Calculated properties

single Pd adatom on the Zr(0001) surface by GGA-PBEsol → distance to the nearest Zr atom (at its lowest site) 2.62 Å, height above the clean surface's outermost atom (at its lowest site) 1.81 Å, magnitude of its Hirshfeld spin moment (at its lowest site) 0.00 μB